Q: What does r2SCAN give for the yttrium zirconium nitride YZr$_{4}$N$_{6}$ in C2/m?
A: The calculated electronic band gap is 0.00 eV.

Q: What does HSE06 give for alpha-BaZr(PO$_{4}$)$_{2}$?
A: The calculated electronic band gap is 6.21 eV.

Q: What does vdW-DF3-opt2 give for the bismuth indium sulfide BiInS$_{4}$ in P2/m?
A: The calculated electronic band gap is 0.00 eV.

Task: estimate the HSE06 result for Ho$_{3}$NTe$_{3}$ in P2$_{1}$/c (remark: 4f levels left out).
Answer: calculated electronic band gap 1.78 eV